Computed values

Rh (Fm-3m), +2% uniaxial strain along [110], other dimensions held
functional: DFT (r2SCAN)
avg. NN distance rNN: 2.687 Å
smallest first-neighbour distance of rhodium: 2.687 Å
distance from Rh to its farthest first-shell neighbor: 2.740 Å

Ba1 Mg2 O7 Si2 (C2/c, no. 15)
functional: DFT (r2SCAN)
remark: without LO-TO splitting
ω_max(Γ): 1042 cm^-1

PtN2O2 (R-3m), +2.4% uniaxial strain along [1-100]
functional: r2SCAN+D3(BJ)
median energy of optical transitions: 5.178 eV
total energy per atom referenced to zero strain: 4.372 meV/atom
σ_uniaxial (tensile > 0): 4.611 GPa

HfMnPtRh (F-43m)
functional: DFT (LDA)
theoretical bandgap energy: 0.00 eV

Al2 Mg2 Te5 (P-3m1, no. 164)
functional: r2SCAN+D3(BJ)
conduction-band effective mass: 0.31 m_e

Ag2 Al9 Cu4 (C2/m, no. 12), [010] axis strained uniaxially by +1.5%
functional: EAM (force field)
mean atomic volume: 15.6 Å^3/atom

VRu5 (Cmmm)
functional: OFR2
density of electronic states g(E) within roughly 0.2 eV on either side of the Fermi level: 1.085 states/eV per atom

C1 Hf1 N2 Ti3 (P1, no. 1), uniaxial [100] strain of -2.4%, laterally clamped
functional: hybrid DFT (HSE06)
theoretical bandgap energy: 0.00 eV